Calculated properties

DFT (r2SCAN) gives ordered Ta₀.₅Nb₀.₅C in I4₁/amd an atomic volume of 11.2 Å3/atom.
DFT (r2SCAN) gives Ru2Ir3B3 in P3m1 an atomic volume of 11.3 Å3/atom.
HSEsol gives lead zirconium technetium oxide (Pb₈Zr₇TcO₂₄) in R3 an atomic volume of 13.8 Å3/atom.
DFT (r2SCAN) gives the La-Fe-Ir compound La₂FeIr₃ in R-3m an atomic volume of 18.8 Å3/atom.